Calculations on Cu-doped CdTe (F-43m, 9.0×10²⁰ cm⁻³, 6.25% of Cd sites substituted) (periodic doping, neutral charge state, lattice vectors held at pristine r2SCAN+rVV10 values, SOC off) with LAK on r2SCAN geometries (remark: not checked against measurements) yield a dopant scattering potential for holes (rms matrix element times cell volume, between states 0.68 Å⁻¹ apart and 0.19 eV from the band edge) of 140 eV Å³.

Calculations on 4H-SiC (P63mc) at a substitutional Al doping level of 3.8×10²⁰/cm³ (0.781% of C lattice sites) (ordered array of neutral impurities on quasi-cubic (k) sites, 4 nearest-neighbor Si, pure host's r2SCAN lattice, local symmetry 3m, spin-orbit coupling neglected) with TASK on r2SCAN geometries (remark: not checked against measurements; another form is close in energy, and other methods may prefer it) yield a dopant scattering potential for holes (rms matrix element times cell volume, between states 0.31 Å⁻¹ apart and 0.06 eV from the band edge) of 73 eV Å³.